compound  space group  method  result
orthorhombic zirconium tungstate phosphate  -  DFT-r2SCAN  field gradient Vzz (Zr) -5.06 ×10²¹ V/m²; field gradient's asymmetry (Zr) 0.22; quadrupole coupling size (Zr) 21.5 MHz; highest NQR line (Zr) 6.40 MHz; field gradient Vzz (W) 3.60 ×10²¹ V/m²; field gradient's asymmetry (W) 0.39
RhMo2V3  P4/mmm  DFT-r2SCAN  field gradient Vzz (Mo) 3.78 ×10²¹ V/m²; field gradient's asymmetry (Mo) 0.00; quadrupole coupling size (Mo) 2.01 MHz; highest NQR line (Mo) 0.603 MHz; field gradient Vzz (Rh) -7.53 ×10²¹ V/m²; field gradient's asymmetry (Rh) 0.00
Mg2AsH  P2_1/m  DFT-r2SCAN  field gradient Vzz (As) -0.142 ×10²¹ V/m²; field gradient's asymmetry (As) 0.83; quadrupole coupling size (As) 1.07 MHz; highest NQR line (As) 0.594 MHz; field gradient Vzz (H) 1.08 ×10²¹ V/m²; field gradient's asymmetry (H) 0.06
In3Pt4CaBa2  P-4m2  DFT-r2SCAN  field gradient Vzz (Ba) -4.60 ×10²¹ V/m²; field gradient's asymmetry (Ba) 0.36; quadrupole coupling size (Ba) 26.3 MHz; highest NQR line (Ba) 13.4 MHz; field gradient Vzz (Ca) 2.97 ×10²¹ V/m²; field gradient's asymmetry (Ca) 0.00
Sc2HfNi4Ge2Si2  Immm  DFT-r2SCAN  field gradient Vzz (Ge) 8.53 ×10²¹ V/m²; field gradient's asymmetry (Ge) 0.27; quadrupole coupling size (Ge) 40.4 MHz; highest NQR line (Ge) 6.70 MHz; field gradient Vzz (Si) -1.99 ×10²¹ V/m²; field gradient's asymmetry (Si) 0.48
ordered MgI0.5Cl1.5  P-3m1  r2SCAN+rVV10  field gradient Vzz (I) 7.08 ×10²¹ V/m²; field gradient's asymmetry (I) 0.00; quadrupole coupling size (I) 118 MHz; highest NQR line (I) 35.3 MHz; field gradient Vzz (Cl) -3.24 ×10²¹ V/m²; field gradient's asymmetry (Cl) 0.69
YMnAl2  Cmcm  DFT-r2SCAN  field gradient Vzz (Al) 1.86 ×10²¹ V/m²; field gradient's asymmetry (Al) 0.09; quadrupole coupling size (Al) 6.58 MHz; highest NQR line (Al) 1.97 MHz
RhYGe2  R-3m  DFT-r2SCAN  field gradient Vzz (Y) 1.94 ×10²¹ V/m²; field gradient's asymmetry (Y) 0.00; field gradient Vzz (Rh) 3.87 ×10²¹ V/m²; field gradient's asymmetry (Rh) 0.00; field gradient Vzz (Ge) 5.27 ×10²¹ V/m²; field gradient's asymmetry (Ge) 0.00
K2ZnSnF6  R-3  DFT-r2SCAN  field gradient Vzz (K) 1.06 ×10²¹ V/m²; field gradient's asymmetry (K) 0.00; quadrupole coupling size (K) 1.55 MHz; highest NQR line (K) 0.775 MHz; field gradient Vzz (Zn) 0.33 ×10²¹ V/m²; field gradient's asymmetry (Zn) 0.00
ScTeI  Pmmn  r2SCAN+rVV10  field gradient Vzz (Sc) 1.34 ×10²¹ V/m²; field gradient's asymmetry (Sc) 0.43; quadrupole coupling size (Sc) 7.11 MHz; highest NQR line (Sc) 1.49 MHz; field gradient Vzz (Te) 5.21 ×10²¹ V/m²; field gradient's asymmetry (Te) 0.54
Zr5MoRu4  P4/mmm  DFT-r2SCAN  field gradient Vzz (Mo) 5.47 ×10²¹ V/m²; field gradient's asymmetry (Mo) 0.00; quadrupole coupling size (Mo) 2.91 MHz; highest NQR line (Mo) 0.873 MHz
Zn3Pd2Mg2  C2/m  DFT-r2SCAN  field gradient Vzz (Mg) -1.19 ×10²¹ V/m²; field gradient's asymmetry (Mg) 0.53; quadrupole coupling size (Mg) 5.74 MHz; highest NQR line (Mg) 1.64 MHz; field gradient Vzz (Pd) 6.27 ×10²¹ V/m²; field gradient's asymmetry (Pd) 0.43
KTlB2H8  R-3m  DFT-r2SCAN  field gradient Vzz (B) -0.033 ×10²¹ V/m²; field gradient's asymmetry (B) 0.00; quadrupole coupling size (B) 0.032 MHz; highest NQR line (B) 0.016 MHz
Al11GaMg17  Cm  DFT-r2SCAN  field gradient Vzz (Ga) -0.88 ×10²¹ V/m²; field gradient's asymmetry (Ga) 0.18; quadrupole coupling size (Ga) 3.65 MHz; highest NQR line (Ga) 1.84 MHz
ThRaSb2  R-3m  r2SCAN+rVV10  field gradient Vzz (Ra) -10.5 ×10²¹ V/m²; field gradient's asymmetry (Ra) 0.00; field gradient Vzz (Th) 2.59 ×10²¹ V/m²; field gradient's asymmetry (Th) 0.00; quadrupole coupling size (Th) 195 MHz; highest NQR line (Th) 58.4 MHz
Hf2CSb  R-3m  DFT-r2SCAN  field gradient Vzz (Sb) -16.0 ×10²¹ V/m²; field gradient's asymmetry (Sb) 0.00; quadrupole coupling size (Sb) 210 MHz; highest NQR line (Sb) 63.1 MHz